Computed values

Task: estimate the DFT (r2SCAN) result for a Br interstitial defect in cubic TaW$_7$ (Im$\bar{3}$m, #229) (remark: sensitive to the k-mesh).
Answer: binding energy of a single interstitial Br atom -10.63 eV

Q: What does DFT (r2SCAN) give for interstitial Br in Zr7N8 (P-1) (remark: with the framework broken)?
A: The binding energy of a single interstitial Br atom is -3.91 eV.

Q: What does DFT (r2SCAN) give for a Br interstitial defect in cubic ordered Cd$_{0.25}$Zn$_{0.75}$Se (P$\bar{4}$3m, #215) (remark: with the framework broken)?
A: The binding energy of a single interstitial Br atom is -2.20 eV.

Q: What does DFT (r2SCAN) give for a Br interstitial defect in n = 3 Ruddlesden–Popper Sr$_4$Ti$_3$O$_{10}$ (remark: with the framework broken)?
A: The binding energy of a single interstitial Br atom is -3.64 eV.

Q: What does DFT (r2SCAN) give for a Br interstitial defect in monoclinic CaAu$_3$Ga$_3$ (P2$_1$/m, #11) (remark: with one Ga atom pushed out of its site, with the framework broken)?
A: The binding energy of a single interstitial Br atom is 0.30 eV.

Task: estimate the r2SCAN+rVV10 result for interstitial Br in BiIn2Te3 (Immm) (remark: with one In atom pushed out of its site, sensitive to the k-mesh, with the framework broken).
Answer: binding energy of a single interstitial Br atom -0.64 eV

Q: What does DFT (r2SCAN) give for a Br interstitial defect in monoclinic CoAl$_3$ (C2/m, #12) (remark: with the framework broken)?
A: The binding energy of a single interstitial Br atom is -2.33 eV.

Q: What does DFT (r2SCAN) give for interstitial Br in Y4HfN5 (I4/m) (remark: with one N atom pushed out of its site, with the framework broken)?
A: The binding energy of a single interstitial Br atom is -4.88 eV.